First-principles data

BN, recoiling N atom, hexagonal BN structure, bonded to 3 B, 192-atom cell at 0 K, at r2SCAN+rVV10's lattice, kicked along [0.76 -1 0.24 -0.22], 24° from pointing at a bonded neighbour, on a line that passes 0.6 Å from the B atom 1.3 Å ahead
functional: r2SCAN molecular dynamics
remark: not checked against measurements
excess energy of the relaxed damaged cell over the undamaged cell following a recoil of 32.6 eV: 9.33 eV
excess energy of the relaxed damaged cell over the undamaged cell following a recoil of 35.7 eV: 9.30 eV